DFT-r2SCAN predicts that BaLaFe$_{2}$O$_{5}$ (P4/mmm) has a strain at the best match to Fe(001) that keeps its symmetry of 2.1 %, a smallest cell that fits Fe(001) within 2% of 140 Å², a strain at the best simple match to Fe(001) that keeps its symmetry of 2.1 % and a strain at the best simple match to Fe(001) of 2.1 %.